Computed values

## Ag6Fr4S5 [P31m]
r²SCAN+rVV10 results
V/N: 33.7 Å³ per atom